Simulation summary

OFR2 gives Cd substituting for Ga (10-fold site) in ScPdGa4 in P21/m (1 in 16) (remark: doubtful: it includes the strain energy of another functional's geometry) a substitution energy E_sub of 0.53 eV.

HSE06 predicts that tetragonal CuGa2PS2 in I-4m2 has a cell length a of 3.791 Å, a c-axis length of 16.25 Å, a crystal density of 4.239 g cm⁻³, an average nearest-neighbor distance of 2.326 Å and a mean S–neighbor distance (4 nearest neighbors) of 2.323 Å.

LDA gives the monoclinic ZrTi4Ir (010) surface in C2/m (9.0 Å slab) a WF of 4.34 eV.

vdW-DF-cx gives the trigonal Hf3NbAl2 (10-10) surface in P-3m1 (8.3 Å slab) (remark: doubtful: it includes the strain energy of another functional's geometry) a surface energy of 2.41 J/m^2.

HISS gives the trigonal SrCu2Se2 (11-20) surface in P-3m1 (8.2 Å slab) a conduction band minimum below the vacuum level of 2.35 eV.

OFR2 gives Cr-site vanadium in cubic TaWCr2 in Fm-3m (1-in-16 replacement) a DOS within ~0.4 eV of E_F of 0.653 states/eV per atom.

SOGGA predicts that Al-site Pb (next to 9 Al and 3 Cr) in monoclinic CrAl5 in C2/c (1-in-30 replacement) has a DOS within ~0.4 eV of E_F of 0.417 states/eV per atom, a total spin magnetic moment of the cell of 0.008 μB and a highest spin moment of any atom of 0.029 μB.

HSE06 predicts that the (11-20) surface of Ca2Ni3CuSi2 in P3m1 (6.0 Å film) has a DOS within ~0.2 eV of E_F of 0.419 states/eV per atom.

HSE06 predicts that the cubic PuRh3 (111) surface in Pm-3m (4.5 Å slab) (remark: doubtful: it includes the strain energy of another functional's geometry) has a surface energy of 1.38 J/m^2.

PBEsol predicts that Sn substituting for In (11-fold site) in CaPdIn5 in P4/mmm (1 in 20) has a DOS within ~0.4 eV of E_F of 0.383 states/eV per atom.

PET-OMat-S (machine-learned potential) gives orthorhombic MoBiO4 in Pnc2 (remark: without LO-TO splitting) a highest-frequency Γ mode without LO–TO splitting of 720 1/cm.

mBEEF predicts that a film, in (110) orientation, of Sr2Ir (with a thickness of about 8 Å) has a DOS within ~0.2 eV of E_F of 0.814 states/eV per atom.

optB88-vdW predicts that the monoclinic Ca3Zn2Ge4 (010) surface in C2/m (6.3 Å slab) has a DOS within ~0.2 eV of E_F of 0.510 states/eV per atom.

r²SCAN gives the monoclinic K2MgGeS4 (100) surface in C2 (3.5 Å slab) a valence band maximum below the vacuum level of 5.75 eV.

r2SCAN+D3(BJ) predicts that rhombohedral GeHfO3 in R3m has a volume of 13.9 Å^3/atom.

rVV10 predicts that a nanosheet of rhombohedral HfSeH2 in R-3m (3L) has an electron effective mass of 0.62 m_0.